KTi3Bi5 (P6/mmm) | r2SCAN+rVV10 | magnitude of the Ti quadrupole coupling constant: 36.2 MHz | position of the highest-frequency peak in the titanium NQR spectrum: 7.61 MHz
Ga3 In3 Mg1 (R-3, #148) | r2SCAN | magnitude of the In quadrupole coupling constant: 41.0 MHz | position of the highest-frequency peak in the indium NQR spectrum: 6.28 MHz | zz component of the Ga electric-field-gradient tensor in its principal axis system: -2.04 ×10²¹ V/m² | quadrupole asymmetry parameter for gallium: 0.73 | magnitude of the Ga quadrupole coupling constant: 8.43 MHz | position of the highest-frequency peak in the gallium NQR spectrum: 4.57 MHz
La2 O5 S2 Zr2 (I4/mmm, #139) | r2SCAN | magnitude of the Zr quadrupole coupling constant: 19.8 MHz | position of the highest-frequency peak in the zirconium NQR spectrum: 5.93 MHz | zz component of the S electric-field-gradient tensor in its principal axis system: 0.45 ×10²¹ V/m² | quadrupole asymmetry parameter for sulfur: 0.00 | magnitude of the S quadrupole coupling constant: 0.758 MHz | position of the highest-frequency peak in the sulfur NQR spectrum: 0.379 MHz
RbMgSbS3 (P21/m) | r2SCAN+rVV10 | magnitude of the Mg quadrupole coupling constant: 3.33 MHz | position of the highest-frequency peak in the magnesium NQR spectrum: 0.915 MHz | zz component of the Sb electric-field-gradient tensor in its principal axis system: -23.5 ×10²¹ V/m² | quadrupole asymmetry parameter for antimony: 0.06 | magnitude of the Sb quadrupole coupling constant: 308 MHz | position of the highest-frequency peak in the antimony NQR spectrum: 92.4 MHz
O13 Pb4 Ta2 Ti2 (Imm2, #44) | r2SCAN | magnitude of the Ta quadrupole coupling constant: 862 MHz | position of the highest-frequency peak in the tantalum NQR spectrum: 183 MHz
Ga1 Zn1 Zr1 (P6$_3$/mmc, #194) | r2SCAN | magnitude of the Zn quadrupole coupling constant: 10.1 MHz | position of the highest-frequency peak in the zinc NQR spectrum: 3.04 MHz | zz component of the Ga electric-field-gradient tensor in its principal axis system: 4.57 ×10²¹ V/m² | quadrupole asymmetry parameter for gallium: 0.00 | magnitude of the Ga quadrupole coupling constant: 18.9 MHz | position of the highest-frequency peak in the gallium NQR spectrum: 9.44 MHz
Al1 Cu2 Mn1 Se4 (I-42m, #121) | r2SCAN | magnitude of the Mn quadrupole coupling constant: 9.86 MHz | position of the highest-frequency peak in the manganese NQR spectrum: 2.96 MHz | zz component of the Al electric-field-gradient tensor in its principal axis system: -0.14 ×10²¹ V/m² | quadrupole asymmetry parameter for aluminum: 0.00 | magnitude of the Al quadrupole coupling constant: 0.511 MHz | position of the highest-frequency peak in the aluminum NQR spectrum: 0.153 MHz
Cu1 Pt3 Ta1 (C2/c, #15) | r2SCAN | magnitude of the Cu quadrupole coupling constant: 15.5 MHz | position of the highest-frequency peak in the copper NQR spectrum: 8.21 MHz
AgMnIO6 (P312) | r2SCAN | magnitude of the O quadrupole coupling constant: 7.43 MHz | position of the highest-frequency peak in the oxygen NQR spectrum: 2.00 MHz
La2 Mn1 Sb4 (P-4m2, #115) | r2SCAN+rVV10 | magnitude of the Mn quadrupole coupling constant: 12.6 MHz | position of the highest-frequency peak in the manganese NQR spectrum: 3.79 MHz
Cr1 Hf6 Sb2 (P-62m, #189) | r2SCAN | magnitude of the Sb quadrupole coupling constant: 7.12 MHz | position of the highest-frequency peak in the antimony NQR spectrum: 2.14 MHz
potassium magnesium trichloride (P4/mbm, #127) | r2SCAN | magnitude of the Mg quadrupole coupling constant: 1.56 MHz | position of the highest-frequency peak in the magnesium NQR spectrum: 0.467 MHz
Al4 Pd1 Pt3 Sr2 (P-4m2, #115) | r2SCAN | magnitude of the Pd quadrupole coupling constant: 185 MHz | position of the highest-frequency peak in the palladium NQR spectrum: 55.4 MHz
Cs1 I1 Li2 Te1 (I4mm, #107) | r2SCAN+rVV10 | magnitude of the Li quadrupole coupling constant: 0.157 MHz | position of the highest-frequency peak in the lithium NQR spectrum: 0.082 MHz | zz component of the Te electric-field-gradient tensor in its principal axis system: 0.21 ×10²¹ V/m² | quadrupole asymmetry parameter for tellurium: 0.00 | zz component of the I electric-field-gradient tensor in its principal axis system: -2.00 ×10²¹ V/m² | quadrupole asymmetry parameter for iodine: 0.00
kieserite (MgSO$_4$·H$_2$O) | r2SCAN | magnitude of the H quadrupole coupling constant: 0.217 MHz | position of the highest-frequency peak in the hydrogen NQR spectrum: 0.167 MHz | zz component of the S electric-field-gradient tensor in its principal axis system: -1.13 ×10²¹ V/m² | quadrupole asymmetry parameter for sulfur: 0.97 | magnitude of the S quadrupole coupling constant: 1.90 MHz | position of the highest-frequency peak in the sulfur NQR spectrum: 1.09 MHz
barium calcium tungsten oxide (I4/m, #87) | r2SCAN | magnitude of the Ca quadrupole coupling constant: 0.052 MHz | position of the highest-frequency peak in the calcium NQR spectrum: 0.011 MHz | zz component of the W electric-field-gradient tensor in its principal axis system: 0.53 ×10²¹ V/m² | quadrupole asymmetry parameter for tungsten: 0.00
B4 Ca2 Co2 Ir1 Rh2 (Fmmm, #69) | r2SCAN | magnitude of the B quadrupole coupling constant: 0.798 MHz | position of the highest-frequency peak in the boron NQR spectrum: 0.425 MHz
NbCuGe (I4/mmm) | r2SCAN | magnitude of the Cu quadrupole coupling constant: 19.0 MHz | position of the highest-frequency peak in the copper NQR spectrum: 9.51 MHz | zz component of the Ge electric-field-gradient tensor in its principal axis system: 2.72 ×10²¹ V/m² | quadrupole asymmetry parameter for germanium: 0.00 | magnitude of the Ge quadrupole coupling constant: 12.9 MHz | position of the highest-frequency peak in the germanium NQR spectrum: 2.15 MHz
Co1 In3 Mg3 Pd2 (P-62m, #189) | r2SCAN | magnitude of the Co quadrupole coupling constant: 75.2 MHz | position of the highest-frequency peak in the cobalt NQR spectrum: 16.1 MHz | zz component of the Pd electric-field-gradient tensor in its principal axis system: -0.40 ×10²¹ V/m² | quadrupole asymmetry parameter for palladium: 0.73 | magnitude of the Pd quadrupole coupling constant: 6.39 MHz | position of the highest-frequency peak in the palladium NQR spectrum: 1.77 MHz
La1 Mn1 S3 (Pnma, #62) | r2SCAN | magnitude of the Mn quadrupole coupling constant: 5.52 MHz | position of the highest-frequency peak in the manganese NQR spectrum: 1.52 MHz
Ba1 Bi2 Cd1 Cs1 K1 (Pmc2$_1$, #26) | r2SCAN+rVV10 | magnitude of the K quadrupole coupling constant: 1.38 MHz | position of the highest-frequency peak in the potassium NQR spectrum: 0.724 MHz | zz component of the Ba electric-field-gradient tensor in its principal axis system: 3.62 ×10²¹ V/m² | quadrupole asymmetry parameter for barium: 0.22 | magnitude of the Ba quadrupole coupling constant: 20.7 MHz | position of the highest-frequency peak in the barium NQR spectrum: 10.4 MHz
Sr2Au4InSi3 (P-4m2) | r2SCAN | magnitude of the In quadrupole coupling constant: 180 MHz | position of the highest-frequency peak in the indium NQR spectrum: 30.0 MHz
La1 P2 Ti1 (R-3m, #166) | r2SCAN | magnitude of the Ti quadrupole coupling constant: 7.60 MHz | position of the highest-frequency peak in the titanium NQR spectrum: 1.63 MHz | zz component of the P electric-field-gradient tensor in its principal axis system: -0.13 ×10²¹ V/m² | quadrupole asymmetry parameter for phosphorus: 0.00
K1 La2 O6 Ru1 (P2$_1$/c, #14) | r2SCAN | magnitude of the La quadrupole coupling constant: 83.3 MHz | position of the highest-frequency peak in the lanthanum NQR spectrum: 16.5 MHz | zz component of the Ru electric-field-gradient tensor in its principal axis system: -3.54 ×10²¹ V/m² | quadrupole asymmetry parameter for ruthenium: 0.36 | magnitude of the Ru quadrupole coupling constant: 39.3 MHz | position of the highest-frequency peak in the ruthenium NQR spectrum: 11.5 MHz